DFT results

At the r2SCAN-D4//ωB97X-D3(BJ) level, dissociative electron ionisation of an isolated ZrF$_3$(NH$_2$) molecule giving neutral ZrF$_2$(NH$_2$), F⁺ and 2 outgoing electrons (remark: not checked against measurements) shows a thermochemical threshold energy at 0 K of 24.16 eV.

At the HSE06 on r2SCAN geometries level, a Ga atom (bonded to 4 O; 3.39 Å from the defect) at interstitial H (charge -1; as a hydroxyl; nearest metals Zn at 2.4 Å, Zn at 2.5 Å, Zn at 2.6 Å, In at 3.3 Å and Ga at 3.4 Å) in amorphous InGaZnO4 of low density (5.53 g/cm³) (remark: such values missed their lab check; a learned potential made the glass; it may ionize in a larger cell; metals trap two of the electrons, and in HSE06 such forms are almost never as stable as charge +1; includes a lasting rearrangement of the glass) shows a quadrupole coupling C_Q of ⁷¹Ga of -12.5 MHz.

According to r2SCAN+rVV10, the reaction OH* + PhSH → SPh* + H2O (PhSH = benzenethiol) on amorphous SiO$_2$ surface bearing 4.1 OH groups per nm² (1.45 nm² periodic slab model) (remark: one patch of a glass that a learned potential made; the slab has a lower form) has a length of the new Si-S bond in the product of 2.12 Å.

At the ωB97X-D3(BJ) level, gaseous Mo(NtBu)2F2⁺ (doublet, cation of: bis(tert-butylimido)difluoromolybdenum) shows a Hirshfeld charge on the Mo atom of 1.01 e, a Hirshfeld charge on each tert-butylimido ligand of 0.21 e, a Hirshfeld charge on each F atom of -0.21 e, a Hirshfeld spin population on the Mo atom of -0.22, a Hirshfeld spin population on each tert-butylimido ligand of 0.62 and a Hirshfeld spin population on each F atom of -0.01.

According to HSE06-D3(BJ)//r2SCAN+rVV10, the reaction O-H* + HfCp(NMe2)3 → O-Hf(C5H5)(NMe2)2* + HNMe2 (HfCp(NMe2)3 = (cyclopentadienyl)tris(dimethylamido)hafnium) at a full inhibitor layer of isopropanol (bound by iPrOH + OH* → C3H7O* + H2O; 5.0 per nm²), less one molecule per cell, on amorphous HfO$_2$ surface bearing 6.7 OH groups per nm² (1.19 nm² periodic slab model) (remark: not checked against measurements; from a constrained structure, not a true saddle; one patch of a glass that a learned potential made) has a transition-state energy (relative to the separated reactants) of 3.70 eV, an activation barrier (from the adsorbed state) of 4.45 eV and a shift of the transition-state energy by the inhibitor (inhibited less uninhibited surface, each at its best site) of 5.45 eV.

At the rev-vdW-DF2 level, the reaction Sc(N(CH3)2)3* → Sc(CH3NCH2)(N(CH3)2)2* + H* on Al/Sc-terminated Al3Sc(111) shows a C-H distance in the transition state (breaking bond) of 1.75 Å, a magnitude of the transition state's imaginary frequency (rigid slab) of 777 cm-1, a net Bader charge on the adsorbate in the transition state of -0.84 e and a zero-point correction to the forward barrier of -0.19 eV.

According to r2SCAN-D4//ωB97X-D3(BJ), gaseous Ru(acac) (name: (acetylacetonato)ruthenium) (remark: a ground state's spin is unsure) has an electronic energy of the quartet relative to the doublet of 0.20 eV.

At the PBE0-D3(BJ)//ωB97X-D3(BJ) level, gaseous IrCl(CO)2 (name: dicarbonylchloroiridium) (remark: not checked against measurements) shows a vertical ionization energy of 9.55 eV, an adiabatic ionization energy of 9.41 eV, a vertical electron affinity of 1.60 eV, an adiabatic electron affinity of 2.07 eV and an anion vertical detachment energy of 2.63 eV.

At the HSE06-D3(BJ)//r2SCAN+rVV10 level, the reaction Ga* + PMe3(g) → Ga(PMe3)* at a top Ga atom (originally bonded to 3 F and 2 O) on fluorinated β-Ga$_2$O$_3$(010) with 11.6 F/nm² (in-plane supercell area: 1.37 nm2) (remark: not checked against measurements; the surface is metastable, as it has a lower form) shows a reaction energy of the ligand's uptake of -2.54 eV.

According to r2SCAN + harmonic transition-state theory, $\mathrm{O_{i}}$ diffusion in ruthenium metal (space group P6$_3$/mmc, No. 194) (along [001], the fastest diffusion direction) (remark: this method missed its lab check on diffusivities; reaching this path from the most stable site may cost more) has a log10 of the diffusivity in m²/s (100 °C) of -21.9, a log10 of the diffusivity in m²/s (400 °C) of -15.0, a log10 of the diffusivity in m²/s (800 °C) of -11.8, an activation energy of diffusion (Arrhenius slope at 400 °C) of 1.14 eV and a log10 of the diffusion prefactor D0 in m²/s (400 °C) of -6.5.

According to binary-encounter-Bethe (BEB) theory on Hartree-Fock orbitals with an ωB97M-V threshold, gaseous AcOMe (name: methyl acetate) (remark: not checked against measurements) has an electron energy at the peak of the ionization cross section of 88 eV.

At the r2SCAN-D4//PBE0-D3(BJ) level, the gas-phase reaction TiCl3(dmae) → TiCl3 + dmae (dmae: 2-dimethylaminoethoxo) (remark: not checked against measurements) shows a bond dissociation enthalpy at 298 K of 416.8 kJ/mol.

At the HSE06 (partly with r2SCAN force constants) + T-matrix and Boltzmann transport level, the point defect $\mathrm{Al_{i}}$ in magnesia (charge state +3, free-carrier scattering neglected, defect concentration 1 × 10²⁰ cm⁻³) (remark: the same calculation in r2SCAN missed its lab check on dopants that give free carriers; the defect's scattering is probably a little low) shows a lattice thermal conductivity at 300 K (with only the defect's force-constant change, as if it had no mass) of 31.8 W/(m K).

At the ωB97M-V//ωB97X-D3(BJ) level, the breakup of the free AlBr⁺ molecular ion into atomic aluminum and Br⁺ (remark: not checked against measurements) shows a dissociation energy at 0 K of 7.15 eV.

According to optB88-vdW on rev-vdW-DF2 geometries, an ordered monolayer of the carboxylic acid C11H5F17O2 (R-COOH → RCOO* + H*, R = 1H,1H,2H,2H-perfluorodecyl, H* on a surface anion) on clean monoclinic ZrO$_2$($\bar{1}$11) (coverage 3.38 molecules nm⁻², 3 per surface cell) (remark: not checked against measurements) has a reaction energy per molecule (from the uncoated surface and the gas, negative if favourable) of -3.35 eV.

According to ωB97M(2)//PBE0-D3(BJ), the gas-phase reaction Cu(NEtMe) → CuH + MeN=CHMe (remark: not checked against measurements) has a reaction enthalpy at 298 K of 56.6 kJ/mol.